DFT results

hexagonal Cu2Sn3 (P63/mmc, hexagonal)
functional: PBEsol
density of electronic states g(E) within roughly 0.2 eV on either side of the Fermi level: 0.406 states/eV per atom

trigonal Sc3NiAu2 (P-3m1, trigonal), (10-10) slab, slab thickness = 4.0 Å
functional: PBEsol
work function φ: 3.23 eV

hexagonal Y5Ge3 (P63/mcm, hexagonal)
functional: r²SCAN
length of lattice vector a: 8.496 Å
unit cell dimension c: 6.443 Å
experiment: a = 8.49, c = 6.36 Å (D8_8)

triclinic ordered Sn0.3125Ge0.6875 (P1, triclinic), point defect V_{Ge}^0 (site 11 of 11), 48 atoms per supercell
functional: LDA
remark: doubtful
density of electronic states g(E) within roughly 0.4 eV on either side of the Fermi level: 0.186 states/eV per atom

orthorhombic Mn3Re3Cd2Ge4 (Cmmm, orthorhombic)
functional: PBEsol+DMFT
largest screened d-shell local moment in the paramagnetic phase: 3.118 Bohr magnetons
max. instantaneous d moment: 3.346 Bohr magnetons

Sr2ScTiO6 (Fm-3m)
functional: HSE06
highest zone-center phonon frequency of the computed cell: 811.4 cm^-1
isotropic Poisson ratio (VRH): 0.264
longitudinal acoustic velocity (polycrystalline average): 7.674 km s⁻¹
transverse sound velocity vt of the polycrystalline aggregate: 4.343 km s⁻¹
elastic-constant Debye temperature TD: 615.4 K

MnNiCd6 (P4/mmm)
functional: LDA
density of electronic states g(E) within roughly 0.4 eV on either side of the Fermi level: 0.461 states/eV per atom
spin polarisation near the Fermi level: -22.26 %
maximum site-projected spin moment: 3.507 Bohr magnetons

cubic Fe13Ge3 (Pm-3m, cubic), point defect Co_{Ge}, 1 of 6 replaced
functional: r2SCAN+rVV10
energy of substitution: -0.45 eV

NiTa2Se6, point defect P_{Se} (site 2 of 3) in a sheet, 1 of 18 replaced
functional: r²SCAN
remark: doubtful
work function φ: 5.48 eV

monoclinic AuPO4 (C2/c, monoclinic)
functional: r²SCAN
ΔEf: -1.48 eV atom⁻¹

hexagonal MnCuGa (P63/mmc, hexagonal), point defect Ag_{Cu}, 1 of 12 replaced
functional: r²SCAN
remark: doubtful: it includes the strain energy of another functional's geometry
energy of substitution: 0.59 eV

TlSe-type InGaTe2 (I4/mcm)
functional: SOGGA11
remark: doubtful: it relaxed to a cell whose proportions differ from the given one's by over 8%
theoretical highest occupied to lowest unoccupied eigenvalue gap: 0.000 eV

tetragonal Ca2PdIn8 (P4/mmm, tetragonal), point defect Ti_{Ca}, 25% Ti substitution
functional: PBEsol
density of electronic states g(E) within roughly 0.4 eV on either side of the Fermi level: 0.430 states/eV per atom

cubic TaRuCoAl (F-43m, cubic), point defect Ir_{Co}, 1 of 8 replaced
functional: HSE06
density of electronic states g(E) within roughly 0.4 eV on either side of the Fermi level: 0.227 states/eV per atom
spin polarisation near the Fermi level: 98.80 %
net spin magnetization integrated over the cell: 8 Bohr magnetons
maximum site-projected spin moment: 1.718 Bohr magnetons

tetragonal AuCu4 (I4/mmm, tetragonal), (110) slab, slab thickness = 5.8 Å
functional: HSE06
density of electronic states g(E) within roughly 0.2 eV on either side of the Fermi level: 0.236 states/eV per atom

ZrRhAs (F-43m), (110) surface, 8.5 Å film
functional: LDA
remark: doubtful: the gap is so narrow that the bands may be crossed or inverted
theoretical smallest direct gap: 0.129 eV